According to DFT (PBEsol), the band of the rock of CH3 bonded to C (mixed with the twist of CH2 bonded to C and Zn; the higher in wavenumber of 2 such; one mode per cell) at the reacting site after the step O-SiMe3* + ZnEt2 → O-ZnEt* + SiMe3Et (earlier: SiMe3(NMe2) binds at O-H and loses NMe2 as HNMe2) on α-cristobalite SiO2(101) slab bearing 4.9 single silanols (≡Si-OH) per square nanometer of surface (cell area 1.6 nm²) (remark: not checked against measurements; the product may have lower forms) has an absolute IR intensity A per cell (E-field perpendicular to the surface) of 0.2 km/mol.